r2SCAN+rVV10 run on a shorted capacitor of tetragonal (P4mm) PbTiO3 (001) between Co-ended CoAl(001) electrodes, 17 cation planes thick, ending in PbO, CsCl-type CoAl strained to fit the film, abrupt single-domain model, planes counted from the interface that the polarization points away from (remark: not checked against measurements) finished: g(EF) for cation layer 13 = 0.0016 per eV per cation, g(EF) for cation layer 14 = 0.071 per eV per cation, g(EF) for cation layer 15 = 0.035 per eV per cation, g(EF) for cation layer 16 = 0.44 per eV per cation, g(EF) for cation layer 17 = 0.56 per eV per cation
RPBE ΔSCF on r2SCAN+rVV10 geometries run on adsorbate-free Ir (111) facet, surface Ir atom (bonded to 9 Ir, and to O of the adsorbate; 0.1 Å above the adsorbate-free surface's top heavy atom; one of 2 alike) beside intact adsorbed HCHO, adsorbate coverage of 0.98 per nm² (remark: at best metastable, as a reacted form is lower) finished: Ir 4f7/2 BE (vs. EF, one-point calibration to experiment) = 60.57 eV, Ir 4f7/2 relative binding energy (substrate line set to zero) = -0.23 eV
r2SCAN meta-GGA run on InGaZnO4 (space group P2/m), Mg on Zn's site next to interstitial H, Ga and Zn ordered in rows, charge +1 (remark: such values missed their lab check) finished: O 1s XPS binding energy shift from the pristine host (initial-state approximation, one atom 3.0 Å away from the defect center) = 0.25 eV, initial-state ΔEB(O 1s), defective minus perfect crystal, for a single atom 3.6 Å from the defect centre (lower signed value of 2 site types there) = 0.66 eV, initial-state O 1s core-level shift (CLS, binding-energy scale) from pristine bulk for one atom in the shell 3.6 Å from the defect center, higher in value of the shell's 2 site classes = 0.72 eV, O 1s XPS binding energy shift from the pristine host (initial-state approximation, one atom 5.1 Å away from the defect center) = 0.55 eV
r2SCAN-D4//PBE0-D3(BJ) run on gas-phase reaction C6H6 → cyclo[CCCHCHCHCH] + H2 (remark: not checked against measurements) finished: molar reaction enthalpy at 298 K = 393.0 kJ/mol
r2SCAN+rVV10 run on polar orthorhombic (Pca21) ZrO2 with In on 12.5% of the cation sites and Nb on 12.5% of the cation sites, stress-free, one quasi-random Zr24In4Nb4O64 cell finished: effective number of nearest neighbors of O = 3.3, average bond length of O = 2.129 Å
ωB97M(2)//PBE0-D3(BJ) run on gas-phase reaction GaH2(NHtBu) → GaH2(NH2) + Me2C=CH2 (remark: not checked against measurements) finished: enthalpy change of the reaction at 298 K = 64.9 kJ/mol
ωB97M-V/SMD//B3LYP-D4 run on the first transition state in the aqueous cleavage of the Ge-O bond of Ge(OH)2F-OSiH3 (a cluster model of SiGe's oxide) by acid hydrolysis with H3O⁺, 3 further explicit waters, etchant at 1 mol/L, associative path; at this point: Ge-O forms finished: Wiberg bond index of the Ge–O bond to the leaving group = 0.79, q_IAO(central Ge) = 1.85 e, IAO charge on the leaving O = -0.96 e, Wiberg bond index (WBI) for the incipient Ge–O bond = 0.08
r2SCAN meta-GGA run on Sb substituting for Si at the coincidence interface of Si-terminated CoSi2(111) with N-terminated WC-type TaN(0001), most stable site, one solute atom per 0.86 nm², matched at 7:12 surface cells, rotated by 10.9°, TaN strained by -2.2% and -2.2% (remark: an idealized interface, with no sites tried inside the TaN; a lower structure may exist; the clean interface may be only metastable) finished: r_min(Sb–Co) measured from the solute = 2.47 Å, r_min(Sb–Si) measured from the solute = 2.78 Å, r_min(Sb–N) measured from the solute = 2.87 Å, net atomic charge of the Sb solute (Bader) = 0.23 e, Voronoi atomic volume of segregated Sb = 15.9 Å^3
transition-state theory on optB88-vdW//r2SCAN+rVV10 run on Mo(110), with half a layer of O in threefold hollows (2×1), reaction Hf(NMe2)4 → C8H23HfN4* + H* (by C-H scission, with the H going to the surface's O; Hf(NMe2)4 = tetrakis(dimethylamido)hafnium), 1.12 nm² cell, gas at 10 Pa (remark: r2SCAN+rVV10 missed its lab check on sticking probabilities; crowded by its periodic images; other bonds change too; the adsorbed molecule has a nearly broken bond; with estimated vibrations) finished: base-10 logarithm of the unimolecular rate constant from the adsorbed state in s⁻¹ at 250 °C = -0.9
PW6B95-D3(BJ)//ωB97X-D3(BJ) run on intermediate of the gas-phase reaction WCl5 + Si(OCH3)(OSiH3)3 → W(OSi(OSiH3)3)Cl4 + CH3Cl, doublet, whose only reacting bonds are the old W-Cl and the new W-O; second reactant: a molecular model of a methoxy group; surface modeled: silica (remark: not checked against measurements; strong spin-orbit coupling is left out) finished: enthalpy relative to the separated reactants at 298 K = 38.8 kJ/mol
ωB97M-V//PBE0-D3(BJ) in PySCF run on the gas-phase reaction Al(CH3CH(CH2)CH3)2Cl → AlH(CH3CH(CH2)CH3)Cl + CH3C(CH2)CH3 (remark: this method missed its lab check on main-group barriers) finished: enthalpy of activation at 298 K for a single step = 112.3 kJ/mol
r2SCAN+rVV10 run on CF₂ on clean Pd(111), not dissociated, surface concentration 0.95E14 cm-2 finished: sum of the net atomic Bader charges over the adsorbate = -0.18 e, change in work function on adsorption (ΔΦ) = 0.06 eV
r2SCAN+rVV10 run on a 6-atom Pt cluster on Ag(111), unreacted with the surface (remark: this method missed its lab check) finished: energy of the heaped or upright form less the flat-lying form = 1.28 eV
r2SCAN on r2SCAN+rVV10 geometries run on α-cristobalite SiO2(101) with 4.9 single silanols per nm², Cl atom (bonded to Al) of intact adsorbed AlCl3, coverage 0.61 per nm² finished: ground-state Bader charge of Cl = -0.80 e, q_Bader(Cl) with the core hole (hole charge included) = 0.05 e, number of electrons gained by the adsorbate on core-hole formation from Bader analysis, which overestimates the charge transfer = 0.06
r2SCAN+rVV10 run on clean (1̄11)-oriented slab of monoclinic HfO₂, reaction Hf(acac)3* + Hacac(g) → Hf(acac)4* + H* (on O) at a top Hf atom (originally bonded to 6 O), 1.31 nm² surface cell (remark: not checked against measurements; a state may be metastable; crowded by its periodic images) finished: reaction energy ΔE for taking up the ligand = -0.67 eV
r2SCAN+rVV10//rev-vdW-DF2 run on reaction WCl5(g) + 9 SiH3Cl(g) → WSi2(s) + 7 SiCl2(g) + 27/2 H2(g) (remark: this method missed its lab check, putting depositions too far uphill) finished: electronic energy change of the reaction, ΔE = 7.12 eV, reaction free energy ΔG(T = 200 °C, pi = 1 bar for each gas) = 0.27 eV, reaction free energy ΔG(T = 300 °C, pi = 1 bar for each gas) = -1.00 eV, reaction free energy ΔG(T = 400 °C, pi = 1 bar for each gas) = -2.27 eV